Computed values

- amorphous SiO₂ with 4.1×10¹⁴ OH/cm², reaction O-[C3H9Si]* + HfCl4 → O-HfCl3* + [C3H9Si]Cl at a full inhibitor layer of (dimethylamino)trimethylsilane (bound by SiMe3(NMe2) + H* → SiC3H9* + C2H7N; 2.8 per nm²), 1.45 nm² supercell, gas pressure 10 Pa: transition-state theory on HSE06-D3(BJ)//r2SCAN+rVV10 (remark: not checked against measurements; one patch of a glass that a learned potential made; the slab has a lower form; with estimated vibrations) log10 of the forward rate constant from the adsorbed state (s⁻¹) at 250 °C -2.7